{"formula": "NH2NH on Mo(110) precovered with 1.1 ethylbenzene molecules per nm²", "case": "1.75 nm² cell, PhEt: ethylbenzene", "xc": "RPBE//rev-vdW-DF2", "remark": "the same calculation in rev-vdW-DF2 missed its lab check on clean surfaces", "formation energy with NH3(g) and H2(g) as reference states [eV]": 0.73}
{"formula": "aqueous-phase rupture of the Ti–O linkage in Ti(OH)3-OTi(OH)3, a cluster mimicking TiO2, by a pair of HF molecules", "case": "1 M pre-complexed etchant, +3 explicit H2O, new metal-ligand bond forms first", "xc": "ωB97M-V/SMD//B3LYP-D4", "remark": "this method missed its lab check; includes the metal's uptake of water; the metal may hold too few waters; forms with a further bridge, which can be much lower, were left out", "relative Gibbs energy of IM3 (bond unbroken, new non-aqua ligand on the metal center, separated reactants = 0, 25 °C) [kJ/mol]": -63.9, "free energy of the H-transfer transition state TS4 relative to the isolated reactants at 25 °C [kJ/mol]": -26.9, "Gibbs energy of the fourth intermediate relative to the separated reactants (with the bond whole and a new group other than water on the metal, 25 °C) [kJ/mol]": -37.0, "relative Gibbs energy of transition state 5 (Ti–O scission, 25 °C, separated reactants = 0) [kJ/mol]": -33.8, "Gibbs energy ΔG of the post-reactive complex relative to the reactants at infinite separation (25 °C) [kJ/mol]": -42.0}